| compound | symmetry | case | theory | defect formation energy [eV] |
|---|---|---|---|---|
| TaCo$_7$ | Fm$\bar{3}$m | neutral Co-on-Ta antisite defect (CoTa), Ta-rich case, periodic cell with 32 atoms | r2SCAN+rVV10 | -0.40 |